An O atom (neighbours Zn at 1.88 Å (which has 4 O), In at 2.01 Å (4 O), In at 2.15 Å (6 O); 2.73 Å from the defect) at an O vacancy holding two H (charge 0; as two H on metals; the missing O was bonded to 3 In and 1 Zn; nearest metals Zn at 1.9 Å, In at 2.1 Å, In at 2.2 Å, In at 2.8 Å and In at 3.0 Å) in amorphous In-Zn oxide (In:Zn = 1:1) was studied in LAK on r2SCAN geometries (remark: such values missed their lab check; a learned potential made the glass), where its ¹⁷O C_Q equals 4.78 MHz and its electric field gradient asymmetry parameter equals 0.37.
An O atom (bonded to 2 Ga and 1 Zn; 3.32 Å from the defect) at interstitial H (charge -1; as H on metal; nearest metals Ga at 1.6 Å, Ga at 2.5 Å, Zn at 2.6 Å, Ga at 2.9 Å and Ga at 3.1 Å) in amorphous Ga-Zn-O with Ga:Zn = 2:1 was studied in DFT (r2SCAN) (remark: such values missed their lab check; a learned potential made the glass; usually not the lowest form at this charge), where its ¹⁷O C_Q equals 5.56 MHz and its electric field gradient asymmetry parameter equals 0.35.